First-principles data

r²SCAN+rVV10 gives the ligand transfer F* + Zn(C2H5)2 → C2H5* + ZnF(C2H5), which hands C2H5 to a top Al atom (originally bonded to 5 F) on non-crystalline AlF₃ (1.39 nm² cell) (remark: one site of one small amorphous model) a length of the new C-Al bond in the product of 1.93 Å.